r2SCAN gives VCu3 (Pm-3m) a density of states within about 0.2 eV of the Fermi level of 0.471 states/eV per atom, a mean Fermi velocity of 4.363 10⁵ m/s, a spin polarisation near the Fermi level of -6.63 % and a largest spin moment on one atom of 2.322 μB.
rev-vdW-DF2 gives Ga₄N₂PAs (Pmm2) a density of states within about 0.2 eV of the Fermi level of 0.104 states/eV per atom.
PBEsol predicts that TiFe₂In (P4/mmm) has a density of states within about 0.2 eV of the Fermi level of 1.047 states/eV per atom, a mean Fermi velocity of 1.722 10⁵ m/s, a spin polarisation near the Fermi level of -71.91 %, a shear modulus (Hill average) of 89.74 GPa, a Young's modulus (Hill average) of 229.9 GPa and an elastic constant C11 of 279.8 GPa.
r2SCAN predicts that SrCaPd₂Sn₄Si₂ (C2) has a density of states within about 0.2 eV of the Fermi level of 0.333 states/eV per atom.
TPSS gives TiTe2 (P63mc) a density of states within about 0.2 eV of the Fermi level of 0.496 states/eV per atom.
OFR2 predicts that HfTi₃Mo₂Ge₄ (Amm2) has a density of states within about 0.2 eV of the Fermi level of 0.364 states/eV per atom.
HSE06 gives Sc₆ZrTi (Pmm2) a density of states within about 0.2 eV of the Fermi level of 0.696 states/eV per atom, a spin polarisation near the Fermi level of -30.22 % and a largest spin moment on one atom of 1.857 μB.
LAK gives Mo3Ru2 (R-3m) a density of states within about 0.2 eV of the Fermi level of 0.746 states/eV per atom.
HSE06 gives NbWMo₂ (Fm3̄m) (on the lattice of NbWCr2) a density of states within about 0.2 eV of the Fermi level of 0.373 states/eV per atom.
PBEsol predicts that Ti₆CoPd (Pm3̄) has a density of states within about 0.2 eV of the Fermi level of 1.435 states/eV per atom.
PBEsol predicts that Ta2SnSe4 (Imm2) (+1.2% biaxial strain in the (100) plane) has a density of states within about 0.2 eV of the Fermi level of 0.362 states/eV per atom, an energy relative to the unstrained cell of 2.240 meV/atom and a mean in-plane stress, positive in tension of 1.304 GPa.
PBEsol gives LaPt₂Zn₂ (I4/mmm) a density of states within about 0.2 eV of the Fermi level of 0.424 states/eV per atom.
vdW-DF3-opt1 predicts that Ag₂CuIn₂ (I4/mmm) has a density of states within about 0.2 eV of the Fermi level of 0.344 states/eV per atom.
PBEsol gives Co5Al3 (P3m1) a density of states within about 0.2 eV of the Fermi level of 0.865 states/eV per atom, a spin polarisation near the Fermi level of -46.19 % and a largest spin moment on one atom of 1.739 μB.
HSE06 predicts that CuAl₈ (I4/mmm) has a density of states within about 0.2 eV of the Fermi level of 0.283 states/eV per atom, a shear modulus (Hill average) of 45.87 GPa, a Young's modulus (Hill average) of 117.3 GPa, an elastic constant C11 of 156.3 GPa, an elastic constant C12 of 58.25 GPa and an elastic constant C13 of 53.83 GPa.
HSE06 predicts that Co₂CuIn₄ (C2/m) has a density of states within about 0.2 eV of the Fermi level of 0.329 states/eV per atom, a spin polarisation near the Fermi level of -18.05 % and a largest spin moment on one atom of 1.834 μB.
LDA (VWN) predicts that Mg2CdH6 (Fm-3m) has a density of states within about 0.2 eV of the Fermi level of 0.116 states/eV per atom.
LDA gives RuPdAs (F4̄3m) a density of states within about 0.2 eV of the Fermi level of 0.464 states/eV per atom and a mean Fermi velocity of 6.239 10⁵ m/s.
HSE06 predicts that 211 MAX phase Ta₂AlC has a density of states within about 0.2 eV of the Fermi level of 0.281 states/eV per atom.
rev-vdW-DF2 predicts that ZnBi (Pmma) has a density of states within about 0.2 eV of the Fermi level of 0.469 states/eV per atom.
PBEsol gives Hf₅P₄ (I4/m) a density of states within about 0.2 eV of the Fermi level of 0.518 states/eV per atom.
LAK gives WGeO₄ (P4/mmm) (at 12 GPa) a density of states within about 0.2 eV of the Fermi level of 0.540 states/eV per atom.
PBEsol predicts that MgAuBi (P6₃/mmc) has a density of states within about 0.2 eV of the Fermi level of 0.442 states/eV per atom, an elastic constant C11 of 53.41 GPa, an elastic constant C12 of 143.8 GPa, an elastic constant C13 of 37.36 GPa, an elastic constant C33 of 135.9 GPa and an elastic constant C44 of 2.09 GPa.
mBEEF gives Y₂AgCd (P4/mmm) (+1.2% biaxial strain in the (001) plane) a density of states within about 0.2 eV of the Fermi level of 0.659 states/eV per atom, a mean Fermi velocity of 4.316 10⁵ m/s and a mean in-plane stress, positive in tension of 1.303 GPa.